DFT results

When IrOSr$_{6}$ (space group P$\bar{3}$1m) (uniaxial strain ∥ [0001]: +1.6%, transverse dimensions constant) is calculated with DFT (PBEsol), the DOS within ~0.2 eV of E$_{F}$ is 0.665 states/eV per atom, the E$_{strain}$ is 1.820 meV/atom and the σ$_{uniaxial}$ (tensile > 0) is 0.942 GPa.
We ran PET-OMat-S (machine-learned potential) on Cd$_{4}$HgTe$_{6}$Zn (space group P3m1) (+2% axial strain in the [0001] direction) and found that its E$_{strain}$ is 2.454 meV/atom and its σ$_{uniaxial}$ (tensile > 0) is 1.099 GPa.
We ran PET-OMat-S (machine-learned potential) on FeNb$_{3}$Zr (space group R3m) (remark: without LO-TO splitting) and found that its top zone-centre optical mode is 214 cm^-1.
When As$_{2}$Ge$_{4}$K$_{4}$PSb (space group Cm) is calculated with r2SCAN meta-GGA, the average volume per atom is 28 A^3/atom.
We ran HSE06 hybrid DFT on Lu$_{2}$NbO$_{8}$V (space group C2) (under 4.5 GPa) and found that its computed lowest direct band-gap energy E$_{dir}$ is 4.133 eV and its optical transition energy (median) is 8.949 eV.
When 2H-tungsten diselenide (space group P6$_{3}$/mmc) (+3.38% [1$\bar{1}$00]/[11$\bar{2}$0] shear strain) is calculated with DFT (PBEsol) (remark: doubtful), the electron effective mass is 0.50 mₑ.
We ran PET-OMat-S (machine-learned potential) on Fe$_{4}$Ga$_{3}$Zn (space group R$\bar{3}$m) (-0.8% axial strain in the [1$\bar{1}$00] direction) and found that its average volume per atom is 13 A^3/atom.
When C$_{2}$INO (space group P$\bar{1}$) is calculated with evGW0@r2SCAN, the computed lowest direct band-gap energy E$_{dir}$ is 5.163 eV.
When AlHf$_{2}$Zn (space group P4/mmm) is calculated with MACE-MPA-0 (machine-learned potential), the average volume per atom is 18 A^3/atom.
We ran r2SCAN meta-GGA on AlCNbTi (space group P$\bar{3}$m1) (P$\bar{3}$m1 configuration, 17% heteroatomic pairs) and found that its E$_{f}$ is -0.7 eV per atom.
When AgLiN$_{2}$Sn (space group P$\bar{4}$m2) is calculated with DFT (PBEsol), the Voigt–Reuss–Hill shear modulus is 40.91 GPa, the Young's modulus (Voigt–Reuss–Hill average) is 107.4 GPa, the elastic stiffness constant C$_{11}$ is 187.4 GPa, the elastic stiffness constant C$_{12}$ is 82.68 GPa, the elastic stiffness constant C$_{13}$ is 56.12 GPa and the elastic stiffness constant C$_{33}$ is 122.6 GPa.
We ran PBEsol+DMFT on Mn3N2 (space group I4/mmm) (+1.5% uniaxial strain along [001]) (remark: not the ground state) and found that its largest long-lived d-shell local moment in the paramagnetic state is 3.806 μ_B and its maximum instantaneous local moment of a d shell is 3.963 μ_B.
When C$_{3}$S$_{8}$ (space group P$\bar{1}$) (under 2 GPa) is calculated with rVV10, the computed energy band gap is 1.1 eV.
We ran MGGAC on Au$_{2}$CoSc$_{3}$ (space group P4/mmm) and found that its net spin moment is 0.1 Bohr magnetons per atom.
We ran r2SCAN meta-GGA on Pb$_{7}$Se$_{6}$Te (space group C2/m) (remark: doubtful) and found that its reciprocal of the direction-averaged inverse hole effective mass is 0.141 mₑ.
When Hf3B2 (space group P4/mbm) is calculated with MS1, the E$_{f}$ is -0.4 eV per atom.